We ran DFT-r2SCAN on Ga5CrTi6 (No. 71) and found that its NN Ti–Ga separation is 2.74 angstrom, its NN Ti–Cr separation is 2.77 angstrom and its dNN(Ga–Ga) is 2.80 angstrom. When KCuZrTeSe2 (Cmcm) is calculated with r²SCAN+rVV10, the NN Cu–Se separation is 2.41 angstrom, the NN Cu–Te separation is 2.58 angstrom, the NN Zr–Se separation is 2.72 angstrom and the NN K–Se separation is 3.29 angstrom. We ran DFT-r2SCAN on Ru2Ca (No. 194) and found that its dNN(Ru–Ru) is 2.56 angstrom and its NN Ca–Ru separation is 3.10 angstrom. We ran DFT-r2SCAN on MgCa8Sr4 (No. 12) and found that its NN Ca–Mg separation is 3.43 angstrom, its NN Sr–Mg separation is 3.71 angstrom, its dNN(Ca–Ca) is 3.72 angstrom and its NN Sr–Ca separation is 3.96 angstrom. When LaSr3As3 (No. 198) is calculated with r²SCAN+rVV10, the NN La–As separation is 3.00 angstrom and the NN Sr–As separation is 3.09 angstrom. We ran r²SCAN+rVV10 on SmTlGeS4 (No. 11) and found that its NN Ge–S separation is 2.18 angstrom, its NN Sm–S separation is 2.82 angstrom and its NN Tl–S separation is 3.13 angstrom. When ScLiCs2At6 (No. 225) is calculated with r²SCAN+rVV10, the NN Sc–At separation is 2.97 angstrom, the NN Li–At separation is 3.02 angstrom and the NN Cs–At separation is 4.24 angstrom. When Sr2GaSn (Amm2) is calculated with DFT-r2SCAN, the NN Ga–Sn separation is 2.81 angstrom, the NN Sr–Ga separation is 3.41 angstrom and the NN Sr–Sn separation is 3.42 angstrom. We ran DFT-r2SCAN on UCaLiN3 (No. 11) and found that its NN U–N separation is 2.01 angstrom, its NN Li–N separation is 2.03 angstrom and its NN Ca–N separation is 2.37 angstrom. When AgSe (No. 15) is calculated with DFT-r2SCAN, the NN Ag–Se separation is 2.55 angstrom. When Ga9Ni2Sr (No. 191) is calculated with DFT-r2SCAN, the NN Ni–Ga separation is 2.27 angstrom and the NN Sr–Ga separation is 3.45 angstrom. We ran r²SCAN+U on Li3Mn3CrO8 (C2/m) and found that its NN Mn–O separation is 1.90 angstrom, its NN Cr–O separation is 1.97 angstrom and its NN Li–O separation is 2.04 angstrom. When AlRuFeCr (No. 44) is calculated with DFT-r2SCAN, the NN Cr–Fe separation is 2.50 angstrom, the NN Cr–Ru separation is 2.54 angstrom and the NN Ru–Al separation is 2.55 angstrom. When Eu3PbI8 (No. 156) is calculated with r²SCAN+rVV10, the NN Eu–I separation is 3.23 angstrom and the NN Pb–I separation is 3.24 angstrom. We ran DFT-r2SCAN on RuY2Si2 (No. 127) and found that its dNN(Si–Si) is 2.46 angstrom, its NN Ru–Si separation is 2.61 angstrom and its NN Y–Si separation is 2.82 angstrom. When ZrMgSc14 (No. 38) is calculated with DFT-r2SCAN, the NN Sc–Mg separation is 3.05 angstrom, the dNN(Sc–Sc) is 3.11 angstrom and the NN Sc–Zr separation is 3.13 angstrom.